{"formula": "a single Mn adatom on monolayer MoSe2", "xc": "r2SCAN+rVV10", "shortest distance to an Se atom at the transition state of the lowest-barrier hop [Å]": 2.66, "perpendicular height at the transition state for the most favourable hop, referenced to the clean surface's highest atom [Å]": 2.09, "q_Bader at the saddle point of the easiest hop [e]": 0.59, "abs(ms) of the adatom from Hirshfeld partitioning, saddle point of the lowest-barrier hop [Bohr magnetons]": 5.33}
{"formula": "single Pb adatom on one-layer WSe₂", "xc": "r2SCAN+rVV10", "shortest distance to an Se atom at the most stable adsorption site [Å]": 2.80, "height above the topmost atom of the clean surface at the most stable adsorption site [Å]": 2.75, "Bader charge at the lowest-energy site [e]": 0.17, "magnitude of the adatom's Hirshfeld magnetic moment (spin only) at the lowest-energy site [Bohr magnetons]": 1.49}